DFT results

ωB97X-D3(BJ) run on vapor-phase conversion of RhH(PF₃)₃ into RhH(NH₂)₂(PF₃)₃ via N₂H₄ oxidative addition (remark: a species has a lower, rearranged form; a species is a high-lying quintet, not what would really form) finished: reaction entropy change ΔS at 298 K and a pressure of 1 bar = -79.6 J/(mol K), reaction zero-point energy change ΔE_ZPE = -28.1 kJ mol⁻¹
ωB97X-D3(BJ) run on gas-phase reaction CoCp(CO)2 + SiCl(OSiH3)3 → CoCl(CO)2 + Si(OSiH3)3(cyclo[CHCHCHCHCH]), second reactant: a molecular model of a chloride; surface modeled: silica finished: reaction entropy change ΔS at 298 K and a pressure of 1 bar = 20.4 J/(mol K)
ωB97X-D3(BJ) run on gas-phase formation of Mo(CH₃O)₂Cl₃ and HCl from Mo(CH₃O)Cl₄ and CH₃OH by protonolysis finished: reaction entropy change ΔS at 298 K and a pressure of 1 bar = -28.0 J/(mol K), reaction zero-point energy change ΔE_ZPE = -8.8 kJ mol⁻¹
ωB97X-D3(BJ) run on gas-phase protolysis MoHCp(CO)3 + CH3OH → Mo(CH3O)Cp(CO)3 + H2 finished: reaction entropy change ΔS at 298 K and a pressure of 1 bar = -47.1 J/(mol K), reaction zero-point energy change ΔE_ZPE = -18.7 kJ mol⁻¹
ωB97X-D3(BJ) run on protolysis reaction Al(CH₃)₂Cl(g) + (CH₃)₂NNH₂(g) → Al(CH₃N(CH₃)NH)(CH₃)Cl(g) + CH₄(g) finished: reaction entropy change ΔS at 298 K and a pressure of 1 bar = -47.6 J/(mol K), reaction zero-point energy change ΔE_ZPE = -1.5 kJ mol⁻¹
ωB97X-D3(BJ) run on exchange reaction SiH₃N(CH₃)₂(g) + SiCl(CH₃)₃(g) → SiH₂ClN(CH₃)₂(g) + SiH(CH₃)₃(g) finished: reaction entropy change ΔS at 298 K and a pressure of 1 bar = -5.0 J/(mol K), reaction zero-point energy change ΔE_ZPE = 2.7 kJ mol⁻¹
ωB97X-D3(BJ) run on gas-phase protolysis ScCp2Cl + HBr → ScCp2Br + HCl finished: reaction entropy change ΔS at 298 K and a pressure of 1 bar = -10.3 J/(mol K), reaction zero-point energy change ΔE_ZPE = 1.2 kJ mol⁻¹
ωB97X-D3(BJ) run on the gas-phase ligand exchange WO(C2H5)F3 + Zn(C2H5)2 → WO(C2H5)2F2 + Zn(C2H5)F finished: reaction entropy change ΔS at 298 K and a pressure of 1 bar = -16.9 J/(mol K), reaction zero-point energy change ΔE_ZPE = 1.4 kJ mol⁻¹
ωB97X-D3(BJ) run on exchange reaction WH₂Br₃(g) + SiH₄(g) → WH₃Br₂(g) + SiH₃Br(g) finished: reaction entropy change ΔS at 298 K and a pressure of 1 bar = 11.5 J/(mol K), reaction zero-point energy change ΔE_ZPE = 2.4 kJ mol⁻¹
ωB97X-D3(BJ) run on the gas-phase ligand exchange HfH2Cl2 + AlH3 → HfH3Cl + AlH2Cl finished: reaction entropy change ΔS at 298 K and a pressure of 1 bar = 9.2 J/(mol K), reaction zero-point energy change ΔE_ZPE = 0.8 kJ mol⁻¹
ωB97X-D3(BJ) (ωB97X-V for some structures) run on the gas-phase addition WOF4 + SiH3N(CH3)2 → W(N(CH3)2)(SiH3O)F4 finished: reaction entropy change ΔS at 298 K and a pressure of 1 bar = -145.0 J/(mol K), reaction zero-point energy change ΔE_ZPE = 2.3 kJ mol⁻¹
ωB97X-D3(BJ) run on the gas-phase protolysis Pt(CH3)2(cod) + (CH3)3CNH2 → Pt((CH3)3CNH)(CH3)(cod) + CH4, cod: 1,5-cyclooctadiene finished: reaction entropy change ΔS at 298 K and a pressure of 1 bar = -48.5 J/(mol K), reaction zero-point energy change ΔE_ZPE = -1.9 kJ mol⁻¹
ωB97X-D3(BJ) run on exchange reaction SiCl(CH₃)₃(g) + GeH₄(g) → SiHCl(CH₃)₂(g) + GeH₃CH₃(g) finished: reaction entropy change ΔS at 298 K and a pressure of 1 bar = 25.0 J/(mol K), reaction zero-point energy change ΔE_ZPE = 3.7 kJ mol⁻¹
ωB97X-D3(BJ) run on the gas-phase protolysis Nb(N(CH3)2)5 + N2H4 → Nb(N(CH3)2)4(NH2NH) + HN(CH3)2 finished: reaction entropy change ΔS at 298 K and a pressure of 1 bar = 12.1 J/(mol K), reaction zero-point energy change ΔE_ZPE = 0.5 kJ mol⁻¹
ωB97X-D3(BJ) run on vapor-phase protonolysis of Sc(N(CH₃)₂)3 with HCOOH, yielding Sc(N(CH₃)₂)2(HCOO) + HN(CH₃)₂ finished: reaction entropy change ΔS at 298 K and a pressure of 1 bar = 0.6 J/(mol K), reaction zero-point energy change ΔE_ZPE = 3.8 kJ mol⁻¹
ωB97X-D3(BJ) run on gas-phase formation of Pt(CH₂CHCH₂)(CH₃O) and CH₃CHCH₂ from Pt(CH₂CHCH₂)₂ and CH₃OH by protonolysis finished: reaction entropy change ΔS at 298 K and a pressure of 1 bar = 37.9 J/(mol K)
ωB97X-D3(BJ) run on gas-phase formation of Re(OOH)F₅ and HF from ReF₆ and H₂O₂ by protonolysis finished: reaction entropy change ΔS at 298 K and a pressure of 1 bar = -11.0 J/(mol K), reaction zero-point energy change ΔE_ZPE = -2.3 kJ mol⁻¹
ωB97X-D3(BJ) run on gas-phase abstraction TaH3Cp2 + Cl → TaH2Cp2 + HCl finished: reaction entropy change ΔS at 298 K and a pressure of 1 bar = 29.4 J/(mol K), reaction zero-point energy change ΔE_ZPE = -8.0 kJ mol⁻¹
ωB97X-D3(BJ) run on vapor-phase ligand redistribution ZrCl₄ + Al(N(CH₃)₂)3 → Zr(N(CH₃)₂)Cl₃ + Al(N(CH₃)₂)2Cl finished: reaction entropy change ΔS at 298 K and a pressure of 1 bar = 35.7 J/(mol K), reaction zero-point energy change ΔE_ZPE = 0.2 kJ mol⁻¹
ωB97X-D3(BJ) run on protolysis reaction TaBr₅(g) + CH₃CH(CH₃)OH(g) → Ta(CH₃CH(CH₃)O)Br₄(g) + HBr(g) finished: reaction entropy change ΔS at 298 K and a pressure of 1 bar = -13.0 J/(mol K), reaction zero-point energy change ΔE_ZPE = -10.9 kJ mol⁻¹
ωB97X-D3(BJ) run on gas-phase formation of Hf(CH₃O)₂(NH₂)₂ and CH₃OH from Hf(CH₃O)₃(NH₂) and NH₃ by protonolysis finished: reaction entropy change ΔS at 298 K and a pressure of 1 bar = 10.0 J/(mol K), reaction zero-point energy change ΔE_ZPE = 1.1 kJ mol⁻¹
ωB97X-D3(BJ) run on gas-phase oxidative addition Ru(C2H5)Cp(CO) + HF → RuH(C2H5)CpF(CO) (remark: a species has a lower, rearranged form; the path may end in a higher isomer of the product) finished: reaction entropy change ΔS at 298 K and a pressure of 1 bar = -135.7 J/(mol K), reaction zero-point energy change ΔE_ZPE = 7.9 kJ mol⁻¹
ωB97X-D3(BJ) run on CpTa(CO)4 + CH₃OH gas-phase protolysis to Ta(CH₃O)(CO)₄ + CpH finished: reaction entropy change ΔS at 298 K and a pressure of 1 bar = 13.5 J/(mol K), reaction zero-point energy change ΔE_ZPE = -3.6 kJ mol⁻¹
ωB97X-D3(BJ) run on gas-phase abstraction TaH3Cp2 + O → TaH2Cp2 + OH finished: reaction entropy change ΔS at 298 K and a pressure of 1 bar = 30.3 J/(mol K), reaction zero-point energy change ΔE_ZPE = -3.8 kJ mol⁻¹
ωB97X-D3(BJ) run on gas-phase protolysis MoCp2Cl2 + N2H4 → Mo(NH2NH)Cp2Cl + HCl finished: reaction entropy change ΔS at 298 K and a pressure of 1 bar = -28.1 J/(mol K), reaction zero-point energy change ΔE_ZPE = -14.3 kJ mol⁻¹